Calculated properties

Task: estimate the PBE result for Ti<sub>3</sub>TaSi<sub>4</sub> in Pmmm.
Answer: density of states within about 0.4 eV of the Fermi level 0.598 states/eV per atom

Q: What does PW91 give for B2 MgAu in Pm-3m (remark: doubtful)?
A: The density of states within about 0.4 eV of the Fermi level is 0.314 states/eV per atom.

Q: What does PBEsol give for V<sub>N</sub>[0] in HfN in P6<sub>3</sub>/mmc (supercell of 36 atoms)?
A: The density of states within about 0.4 eV of the Fermi level is 0.260 states/eV per atom.

Task: estimate the PBEsol result for S substituting for Cl in a sheet of YCl (12.5% S) (remark: doubtful).
Answer: density of states within about 0.4 eV of the Fermi level 1.095 states/eV per atom